Calculated properties

formula & system & method & remark & result \\
\hline
a free-standing (111) film of 5 cation layers cut from polar orthorhombic (Pca21) HfO2 & polar axis c, at -1.5% biaxial strain, bare & r2SCAN+rVV10 & not checked against measurements; the k-mesh can miss a band edge & electron affinity E_vac − EC (bulk EC, surface with positive bound polarization charge) 1.26 eV; EA (bulk band edge, negative polar face) 3.71 eV \\
a free-standing (110) film of 8 cation layers cut from polar orthorhombic (Pca21) Hf0.5Zr0.5O2 & polar axis c, Hf and Zr in alternate planes, with 1 × (O replaced by 2 Cl) on each face per 37 Å² cell & one-shot HSE06 on r2SCAN+rVV10 orbitals and geometries & not checked against measurements; the k-mesh can miss a band edge & depth of the bulk conduction band minimum below the mean vacuum level of the two faces 3.80 eV \\
free-standing (100) film of 3 cation layers cut from body-centred tetragonal (P42/mnm) ZnO & indexed with a = 5.5 Å, b = 5.5 Å, c = 3.3 Å, no adsorbates & one-shot HSE06 on r2SCAN+rVV10 orbitals and geometries & not checked against measurements; the k-mesh can miss a band edge & depth of the bulk conduction band minimum below the mean vacuum level of the two faces 4.48 eV \\
free-standing GeO2(100) thin film (rutile, P42/mnm, 5 cation layers) & uncovered surfaces & r2SCAN+rVV10 & not checked against measurements; the k-mesh can miss a band edge & depth of the bulk conduction band minimum below the mean vacuum level of the two faces 6.19 eV \\
polar o-phase (Pca21) ZrO2 (101) film with 8 layers of metal ions and vacuum on both sides & polarization axis c, +3% applied biaxial strain, adsorbate-free & r2SCAN+rVV10 & not checked against measurements; it may have no barrier to the lower form; only metastable; the k-mesh can miss a band edge & electron affinity E_vac − EC (bulk EC, surface with positive bound polarization charge) 1.58 eV; EA (bulk band edge, negative polar face) 2.47 eV \\
a free-standing (101) film of 6 cation layers cut from rutile (P42/mnm) TiO2 & in-plane lattice relaxed, with areas as cut, bare & one-shot HSE06 on r2SCAN+rVV10 orbitals and geometries & not checked against measurements; one-shot gaps come out too wide in this compound; the k-mesh can miss a band edge & average electron affinity (EA) of the top and bottom surfaces 3.67 eV; computed E_gap (counting any surface states) 4.00 eV \\
a free-standing (110) film of 8 cation layers cut from cubic (fluorite, Fm-3m) CeO2 & with 2 HF taken up on each face per 42 Å² cell & r2SCAN+rVV10 & not checked against measurements; sensitive to the arrangement of H; the k-mesh can miss a band edge & electron affinity χ referenced to the bulk CBM on the side with the higher vacuum level 6.51 eV; electron affinity from the bulk CBM at the surface with the lower vacuum level 4.61 eV \\